DFT results

MACE-MPA-0+D3(BJ) (machine-learned potential) run on ordered MoS1.5Se0.5 (space group P3m1), +0.5% uniaxial strain along [1-100] finished: energy relative to the unstrained cell = 0.355 meV/atom, uniaxial stress, positive in tension = 1.247 GPa
PET-MAD-S 1.6 (machine-learned potential) run on Sc2In2AlGaN6 (space group Pm), +1% biaxial strain in the (010) plane, other dimensions held finished: energy relative to the unstrained cell = 3.613 meV/atom, mean in-plane stress, positive in tension = 5.110 GPa
PET-OMAD-S (machine-learned potential) run on fluorite-type magnesium difluoride, -3% uniaxial strain along [110], other dimensions held finished: energy relative to the unstrained cell = 4.907 meV/atom, uniaxial stress, positive in tension = -5.469 GPa
EAM (force field) run on Ti-W-Al compound TiWAl4 (space group Amm2), -1% uniaxial strain along [001] finished: energy relative to the unstrained cell = 0.179 meV/atom, uniaxial stress, positive in tension = -0.310 GPa
DFT (PBEsol) run on TlInSeTe (space group Ima2), -1% biaxial strain in the (010) plane finished: energy relative to the unstrained cell = 1.296 meV/atom, mean in-plane stress, positive in tension = -0.602 GPa
DFT (LDA) run on ZrSi5N8 (space group I-4), -1.5% biaxial strain in the (001) plane finished: energy relative to the unstrained cell = 3.876 meV/atom, mean in-plane stress, positive in tension = -3.939 GPa
PET-MAD-S 1.6 (machine-learned potential) run on ordered Ge0.75Si0.25 (space group Cm), -1.5% biaxial strain in the (001) plane finished: energy relative to the unstrained cell = 4.325 meV/atom, mean in-plane stress, positive in tension = -2.115 GPa
DFT (PBE) run on ordered Ge0.125Si0.875C (space group P3m1), +2.25% shear strain between [1-100] and [0001] finished: energy relative to the unstrained cell = 2.587 meV/atom, shear stress = 3.444 GPa